Computed values

single gas-phase pair of neutral Pd and Cd atoms, collision: head-on, energy: CM frame, electronic state: lowest found / scalar-relativistic CCSD(T) (remark: not checked against measurements) / closest-approach distance at 1 eV 2.047 angstrom / closest-approach distance at 3 eV 1.921 angstrom / closest-approach distance at 10 eV 1.717 angstrom / closest-approach distance at 30 eV 1.490 angstrom / closest-approach distance at 100 eV 1.211 angstrom / closest-approach distance at 300 eV 0.952 angstrom
single gas-phase pair of neutral K and As atoms, collision: head-on, energy: CM frame, electronic state: lowest found / scalar-relativistic Hartree-Fock (remark: not checked against measurements) / closest-approach distance at 1 eV 2.439 angstrom / closest-approach distance at 3 eV 2.146 angstrom / closest-approach distance at 10 eV 1.692 angstrom / closest-approach distance at 30 eV 1.354 angstrom / closest-approach distance at 100 eV 1.042 angstrom / closest-approach distance at 300 eV 0.764 angstrom
single gas-phase pair of neutral S and Ti atoms, collision: head-on, energy: CM frame, electronic state: lowest found / scalar-relativistic Hartree-Fock (remark: not checked against measurements) / closest-approach distance at 1 eV 1.693 angstrom / closest-approach distance at 3 eV 1.634 angstrom / closest-approach distance at 10 eV 1.470 angstrom / closest-approach distance at 30 eV 1.224 angstrom / closest-approach distance at 100 eV 0.937 angstrom / closest-approach distance at 300 eV 0.703 angstrom
single gas-phase pair of neutral Cu and Sb atoms, collision: head-on, energy: CM frame, electronic state: lowest found / scalar-relativistic PBE0 (remark: not checked against measurements) / closest-approach distance at 1000 eV 0.628 angstrom / closest-approach distance at 3000 eV 0.4533 angstrom
single gas-phase pair of neutral I and Hf atoms, collision: head-on, energy: CM frame, electronic state: lowest found / scalar-relativistic MP2 (remark: not checked against measurements; lacks spin-orbit coupling, which matters here) / closest-approach distance at 10 eV 1.791 angstrom / closest-approach distance at 30 eV 1.565 angstrom / closest-approach distance at 100 eV 1.264 angstrom
an isolated pair of neutral V and Nb atoms, lowest electronic state found, head-on collision, by centre-of-mass energy / scalar-relativistic CCSD(T) (remark: not checked against measurements; less sure, as one determinant describes the pair poorly) / closest-approach distance at 300 eV 0.799 angstrom
single gas-phase pair of neutral Xe and Ta atoms, collision: head-on, energy: CM frame, electronic state: lowest found / scalar-relativistic ωB97M-V (remark: not checked against measurements) / closest-approach distance at 300 eV 1.013 angstrom / closest-approach distance at 1000 eV 0.751 angstrom / closest-approach distance at 3000 eV 0.554 angstrom
single gas-phase pair of neutral Ne and Cs atoms, collision: head-on, energy: CM frame, electronic state: lowest found / scalar-relativistic CCSD(T) (remark: not checked against measurements; the basis may hold a barely bound electron too tightly) / closest-approach distance at 3000 eV 0.3393 angstrom
single gas-phase pair of neutral Ar and Ba atoms, collision: head-on, energy: CM frame, electronic state: lowest found / scalar-relativistic CCSD(T) (remark: not checked against measurements) / closest-approach distance at 1 eV 2.592 angstrom / closest-approach distance at 3 eV 2.259 angstrom / closest-approach distance at 10 eV 1.893 angstrom / closest-approach distance at 30 eV 1.549 angstrom / closest-approach distance at 100 eV 1.185 angstrom / closest-approach distance at 300 eV 0.876 angstrom
single gas-phase pair of neutral H and Ne atoms, collision: head-on, energy: CM frame, electronic state: lowest found / scalar-relativistic LDA (remark: not checked against measurements) / closest-approach distance at 1 eV 1.328 angstrom / closest-approach distance at 3 eV 0.990 angstrom / closest-approach distance at 10 eV 0.659 angstrom / closest-approach distance at 30 eV 0.4723 angstrom / closest-approach distance at 100 eV 0.3111 angstrom / closest-approach distance at 300 eV 0.1885 angstrom
single gas-phase pair of neutral Ag and Bi atoms, collision: head-on, energy: CM frame, electronic state: lowest found / scalar-relativistic CCSD(T) (remark: not checked against measurements) / closest-approach distance at 300 eV 1.026 angstrom / closest-approach distance at 1000 eV 0.768 angstrom
single gas-phase pair of neutral C and In atoms, collision: head-on, energy: CM frame, electronic state: lowest found / scalar-relativistic MP2 (remark: not checked against measurements) / closest-approach distance at 1000 eV 0.4216 angstrom / closest-approach distance at 3000 eV 0.2695 angstrom
single gas-phase pair of neutral S and Sc atoms, collision: head-on, energy: CM frame, electronic state: lowest found / scalar-relativistic CCSD(T) (remark: not checked against measurements) / closest-approach distance at 3000 eV 0.2951 angstrom
single gas-phase pair of neutral C and Hg atoms, collision: head-on, energy: CM frame, electronic state: lowest found / scalar-relativistic Hartree-Fock (remark: not checked against measurements) / closest-approach distance at 1 eV 1.847 angstrom / closest-approach distance at 3 eV 1.656 angstrom / closest-approach distance at 10 eV 1.399 angstrom / closest-approach distance at 30 eV 1.143 angstrom / closest-approach distance at 100 eV 0.878 angstrom / closest-approach distance at 300 eV 0.667 angstrom
an isolated pair of neutral As and Cs atoms, lowest electronic state found, head-on collision, by centre-of-mass energy / scalar-relativistic LDA (remark: not checked against measurements) / closest-approach distance at 1 eV 2.133 angstrom / closest-approach distance at 3 eV 1.986 angstrom / closest-approach distance at 10 eV 1.753 angstrom / closest-approach distance at 30 eV 1.498 angstrom / closest-approach distance at 100 eV 1.191 angstrom / closest-approach distance at 300 eV 0.921 angstrom
single gas-phase pair of neutral Sr and Nb atoms, collision: head-on, energy: CM frame, electronic state: lowest found / scalar-relativistic LDA (remark: not checked against measurements) / closest-approach distance at 1000 eV 0.646 angstrom / closest-approach distance at 3000 eV 0.4632 angstrom